Simulation summary

crystal & symmetry & case & method & result \\
\hline
tetragonal Pb$_{2}$AgBS$_{4}$ & I-42m, tetragonal & gap: HSE06, wavelength: 589, thickness: 500 & an independent-particle absorption spectrum (r2SCAN+rVV10, shifted to HSE06's gap) & computed height of the onset of absorption above the band gap 0.17 eV; spread of the onset of absorption between polarisations 0.23 eV; absorption coefficient at 589 nm 11.84 per μm; limiting solar efficiency of a film 500 nm thick 11.4 %; refractive index at 589 nm 3.64; birefringence at 589 nm 0.173 \\
Ba3SiO3 & I-42m & gap: HSE06, wavelength: 808, thickness: 500 & an independent-particle absorption spectrum (r2SCAN, shifted to HSE06's gap) & computed height of the onset of absorption above the band gap 0.00 eV; refractive index at 808 nm 3.24; birefringence at 808 nm 0.559 \\
Sr3Ga2P4 & C2/c & gap: HSE06, wavelength: 589, thickness: 500 & an independent-particle absorption spectrum (r2SCAN+rVV10, shifted to HSE06's gap) & computed height of the onset of absorption above the band gap 0.54 eV; refractive index at 589 nm 3.29; birefringence at 589 nm 0.275 \\
InAgRb$_{2}$Cl$_{6}$ double perovskite & - & gap: HSE06, wavelength: 589, thickness: 500 & an independent-particle absorption spectrum (r2SCAN+rVV10, shifted to HSE06's gap) & computed height of the onset of absorption above the band gap 0.74 eV; spread of the onset of absorption between polarisations 0.00 eV; absorption coefficient at 589 nm 0.00 per μm; limiting solar efficiency of a film 500 nm thick 5.4 %; refractive index at 589 nm 1.87; birefringence at 589 nm 0.000 \\